Computed values

Compound  Space group  Theory  Result
Ba2CaCoV2F14  C2/c  r2SCAN+U  electron effective mass for density of states calculations 30 m_e; conduction band effective density of states Nc at 300 K 4.2e+21 cm^-3; energy separation to the next conduction band of the same spin 0.01 eV; effective hole mass for density of states calculations 24 m_e; effective density of states in the valence band at 300 K 2.9e+21 cm^-3; VB1–VB2 splitting in the spin channel of the VBM 0.00 eV
BaCe(AsO4)2  P-3  r2SCAN shifted to the HSE06 gap  refractive index at 589 nm (E ⊥ c) 1.82; n (E ∥ c, λ = 589 nm) 1.92
Ba3RhZn  Pmmn  r2SCAN+rVV10  unscreened free-electron (Drude) plasma energy 2.08 eV; smallest eigenvalue of the unscreened plasma frequency tensor 1.71 eV; energy of the lowest-lying plasmon 6.53 eV; percentage of solar radiation absorbed by an opaque slab 47 %; luminous transmittance of a 10 nm thick film 29 %; width of the hyperbolic frequency range 0.00 eV
Y4IrAg3  R-3m, no. 166  DFT (r2SCAN)  spectral reflectance R(λ) at 450 nm 35 %; spectral reflectance R(λ) at 550 nm 40 %; spectral reflectance R(λ) at 633 nm 49 %; spectral reflectance R(λ) at 650 nm 51 %
AgBi6O4(PO4)4  P-1  DFT (r2SCAN)  G 36.1 GPa; Young's modulus 92.0 GPa; Poisson's coefficient ν 0.28; density ρ 7.13 g cm⁻³; bulk modulus B 66.5 GPa; universal anisotropy factor AU 1.2
Fe5Rh3  Im-3m, no. 229  DFT (r2SCAN)  elastic stiffness C11 318 GPa; elastic stiffness C12 155 GPa; elastic stiffness C44 124 GPa
Rh6AuIn5  Cmmm, no. 65  DFT (r2SCAN)  elastic stiffness C11 286 GPa; elastic stiffness C12 97.4 GPa; elastic stiffness C13 146 GPa; elastic stiffness C22 286 GPa; elastic stiffness C23 143 GPa; elastic stiffness C33 236 GPa
Gd2O2(SeO4)  I-42m, no. 121  DFT (r2SCAN)  ΔE_hull 71 meV per atom; cohesive energy 5.51 eV per atom; density ρ 6.44 g cm⁻³